[r²SCAN] Mg3AuAl3Si2 in P-62m: phonon-limited resistivity at 300 K = 22.2 μΩ cm
[GGA-PBEsol] NaHf2N3 in P-3m1: mean electronic relative permittivity = 7.641, long-wavelength refractive index (mean over directions) = 2.764, birefringence (extraordinary less ordinary index) = -0.783